| crystal | symmetry | functional | net spin moment [μB/atom] |
|---|---|---|---|
| Li2ScTl | F-43m, No. 216 | DFT-r2SCAN | 0.0 |